Calculated properties

monoclinic LaVO4, point defect Cl_O, Wyckoff position 4e at (0.34, 0.61, 0.02) by r2SCAN with HSE06 band edges => number of unpaired electrons (q = +1) 0.00, number of unpaired electrons (q = 0) 1